DFT results

SnO2 (P42/mnm) with W on 4.17% of the Sn sites (1.1×10²¹ cm⁻³), periodic array of neutral dopants, at the undoped r2SCAN lattice, no spin-orbit coupling by LAK on r²SCAN geometries (remark: not checked against measurements; dopant states pin the Fermi level, so the carrier count is an estimate) → mean energy of the second-lowest majority-spin W d level in the conduction band (above the valence band edge) 3.73 eV, bottom of the second-lowest majority-spin W d level in the conduction band (above the valence band edge) 3.71 eV, top of the second-lowest majority-spin W d level in the conduction band (above the valence band edge) 3.79 eV, filling of the second-lowest majority-spin W d level in the conduction band 0.0 %, share on W of the second-lowest majority-spin W d level in the conduction band 72 %